Computed values

Ca2Fe3B5 in C2, No. 5 by r²SCAN → states at the Fermi level per eV per atom of its element (Ca 3d) 0.15, states at the Fermi level per eV per atom of its element (Fe 3d) 0.44, states at the Fermi level per eV per atom of its element (B 2p) 0.082
Ba2Sr3Ag2 in C2/m, No. 12 by r²SCAN → states at the Fermi level per eV per atom of its element (Ba 5d) 0.95, states at the Fermi level per eV per atom of its element (Sr 4d) 0.65, states at the Fermi level per eV per atom of its element (Ag 4d) 0.020
ZrTiRu in Imma, No. 74 by r²SCAN → states at the Fermi level per eV per atom of its element (Zr 4d) 0.85, states at the Fermi level per eV per atom of its element (Ti 3d) 0.97, states at the Fermi level per eV per atom of its element (Ru 4d) 0.86
Ag3Ga in Pmmn, No. 59 by r²SCAN → states at the Fermi level per eV per atom of its element (Ag 4d) 0.061, states at the Fermi level per eV per atom of its element (Ga 4s) 0.12, states at the Fermi level per eV per atom of its element (Ga 4p) 0.59
HfTiMnIr in F-43m, No. 216 by r²SCAN → states at the Fermi level per eV per atom of its element (Hf 5d) 0.13, states at the Fermi level per eV per atom of its element (Ti 3d) 0.17, states at the Fermi level per eV per atom of its element (Mn 3d) 0.16, states at the Fermi level per eV per atom of its element (Ir 5d) 0.046
BaCuMg2Se4 in Cmcm by r²SCAN → states at the Fermi level per eV per atom of its element (Ba 5d) 0.12, states at the Fermi level per eV per atom of its element (Cu 3d) 0.95, states at the Fermi level per eV per atom of its element (Se 4p) 0.70
Ti2CuH2 in I4/mmm, No. 139 by r²SCAN → states at the Fermi level per eV per atom of its element (Ti 3d) 1.05, states at the Fermi level per eV per atom of its element (Cu 3d) 0.11, states at the Fermi level per eV per atom of its element (H 1s) 0.008
La2Co4Ge3Sb in P4mm, No. 99 by r²SCAN → states at the Fermi level per eV per atom of its element (Sb 5p) 0.20
Ti2Mn2Ir2AlSi in P-4m2, No. 115 by r²SCAN → states at the Fermi level per eV per atom of its element (Ti 3d) 0.056, states at the Fermi level per eV per atom of its element (Mn 3d) 0.15, states at the Fermi level per eV per atom of its element (Ir 5d) 0.022, states at the Fermi level per eV per atom of its element (Al 3p) 0.005, states at the Fermi level per eV per atom of its element (Si 3p) 0.007
NbNi6In in P4/mmm, No. 123 by r²SCAN → states at the Fermi level per eV per atom of its element (Nb 4d) 0.13, states at the Fermi level per eV per atom of its element (Ni 3d) 0.11, states at the Fermi level per eV per atom of its element (In 5s) 0.019, states at the Fermi level per eV per atom of its element (In 5p) 0.20
AgInSbSe4 in Imma, No. 74 by r²SCAN+rVV10 → states at the Fermi level per eV per atom of its element (Ag 4d) 0.11, states at the Fermi level per eV per atom of its element (In 5s) 0.006, states at the Fermi level per eV per atom of its element (In 5p) 0.014, states at the Fermi level per eV per atom of its element (Sb 5s) 0.48, states at the Fermi level per eV per atom of its element (Sb 5p) 0.034, states at the Fermi level per eV per atom of its element (Se 4p) 0.45
Y2ZrIn in P4/mmm, No. 123 by r²SCAN → states at the Fermi level per eV per atom of its element (Y 4d) 0.66, states at the Fermi level per eV per atom of its element (Zr 4d) 0.92, states at the Fermi level per eV per atom of its element (In 5s) 0.009, states at the Fermi level per eV per atom of its element (In 5p) 0.19
Sc8Ga2Sn in C2/m, No. 12 by r²SCAN → states at the Fermi level per eV per atom of its element (Sc 3d) 0.98, states at the Fermi level per eV per atom of its element (Ga 4s) 0.014, states at the Fermi level per eV per atom of its element (Ga 4p) 0.29, states at the Fermi level per eV per atom of its element (Sn 5s) 0.010, states at the Fermi level per eV per atom of its element (Sn 5p) 0.14
Ti2PdPt in Cmmm by r²SCAN → states at the Fermi level per eV per atom of its element (Ti 3d) 1.01, states at the Fermi level per eV per atom of its element (Pd 4d) 0.24, states at the Fermi level per eV per atom of its element (Pt 5d) 0.23
VWP4 in Cm, No. 8 by r²SCAN → states at the Fermi level per eV per atom of its element (V 3d) 0.89, states at the Fermi level per eV per atom of its element (W 5d) 0.52, states at the Fermi level per eV per atom of its element (P 3p) 0.079
Ti4In2C in I41/amd, No. 141 by r²SCAN → states at the Fermi level per eV per atom of its element (Ti 3d) 0.63, states at the Fermi level per eV per atom of its element (In 5s) 0.011, states at the Fermi level per eV per atom of its element (In 5p) 0.092, states at the Fermi level per eV per atom of its element (C 2p) 0.036
Au5Sn in Cmmm by r²SCAN → states at the Fermi level per eV per atom of its element (Au 5d) 0.084, states at the Fermi level per eV per atom of its element (Sn 5s) 0.12, states at the Fermi level per eV per atom of its element (Sn 5p) 0.47
La2ZnIn in P4/mmm, No. 123 by r²SCAN → states at the Fermi level per eV per atom of its element (La 5d) 1.05, states at the Fermi level per eV per atom of its element (La 4f) 0.11, states at the Fermi level per eV per atom of its element (Zn 3d) 0.014, states at the Fermi level per eV per atom of its element (In 5s) 0.038, states at the Fermi level per eV per atom of its element (In 5p) 0.58
Pt7Ag6 in R-3m, No. 166 by r²SCAN → states at the Fermi level per eV per atom of its element (Pt 5d) 0.62, states at the Fermi level per eV per atom of its element (Ag 4d) 0.050
MgCuAl in Amm2, No. 38 by r²SCAN → states at the Fermi level per eV per atom of its element (Cu 3d) 0.059, states at the Fermi level per eV per atom of its element (Al 3p) 0.28
VPtB in Cmcm, No. 63 by r²SCAN → states at the Fermi level per eV per atom of its element (V 3d) 1.07, states at the Fermi level per eV per atom of its element (Pt 5d) 0.47, states at the Fermi level per eV per atom of its element (B 2p) 0.070
Y2MgRu5B2 in P4/mbm by r²SCAN → states at the Fermi level per eV per atom of its element (Y 4d) 0.36, states at the Fermi level per eV per atom of its element (Ru 4d) 1.35, states at the Fermi level per eV per atom of its element (B 2p) 0.27
CuAu2Zn8 in C2/m, No. 12 by r²SCAN → states at the Fermi level per eV per atom of its element (Cu 3d) 0.068, states at the Fermi level per eV per atom of its element (Au 5d) 0.055, states at the Fermi level per eV per atom of its element (Zn 3d) 0.005
Mg2VRh3 in Cmmm, No. 65 by r²SCAN → states at the Fermi level per eV per atom of its element (V 3d) 0.54, states at the Fermi level per eV per atom of its element (Rh 4d) 0.30
Eu3Zr(PO4)4 in Cm, No. 8 by r²SCAN → states at the Fermi level per eV per atom of its element (Eu 5d) 0.014, states at the Fermi level per eV per atom of its element (Eu 4f) 4.45, states at the Fermi level per eV per atom of its element (Zr 4d) 0.005, states at the Fermi level per eV per atom of its element (P 3p) 0.003, states at the Fermi level per eV per atom of its element (O 2p) 0.023
CuNiMn4Se8 in F-43m, No. 216 by r²SCAN → states at the Fermi level per eV per atom of its element (Cu 3d) 0.31, states at the Fermi level per eV per atom of its element (Ni 3d) 1.26, states at the Fermi level per eV per atom of its element (Mn 3d) 0.31, states at the Fermi level per eV per atom of its element (Se 4p) 0.45
BaNiZn2 in Cmcm, No. 63 by r²SCAN → states at the Fermi level per eV per atom of its element (Ba 5d) 0.73, states at the Fermi level per eV per atom of its element (Ni 3d) 0.46, states at the Fermi level per eV per atom of its element (Zn 3d) 0.010
MgIr2In2 in Immm, No. 71 by r²SCAN → states at the Fermi level per eV per atom of its element (Ir 5d) 0.41, states at the Fermi level per eV per atom of its element (In 5s) 0.045, states at the Fermi level per eV per atom of its element (In 5p) 0.25
Ce4Mo4Al7C3 in P-1, No. 2 by r²SCAN → states at the Fermi level per eV per atom of its element (Ce 5d) 0.46, states at the Fermi level per eV per atom of its element (Ce 4f) 1.51, states at the Fermi level per eV per atom of its element (Mo 4d) 0.84, states at the Fermi level per eV per atom of its element (Al 3p) 0.21, states at the Fermi level per eV per atom of its element (C 2p) 0.11
La2Pd5Si in I4mm, No. 107 by r²SCAN → states at the Fermi level per eV per atom of its element (La 5d) 0.075, states at the Fermi level per eV per atom of its element (La 4f) 0.015, states at the Fermi level per eV per atom of its element (Pd 4d) 0.062, states at the Fermi level per eV per atom of its element (Si 3p) 0.23
La9Ru4In5 in I4/mmm, No. 139 by r²SCAN → states at the Fermi level per eV per atom of its element (La 5d) 0.68, states at the Fermi level per eV per atom of its element (La 4f) 0.078, states at the Fermi level per eV per atom of its element (Ru 4d) 0.56, states at the Fermi level per eV per atom of its element (In 5s) 0.018, states at the Fermi level per eV per atom of its element (In 5p) 0.47
SmAu2In in Fm-3m by r²SCAN → states at the Fermi level per eV per atom of its element (Sm 5d) 0.63, states at the Fermi level per eV per atom of its element (Au 5d) 0.080, states at the Fermi level per eV per atom of its element (In 5s) 0.029, states at the Fermi level per eV per atom of its element (In 5p) 0.47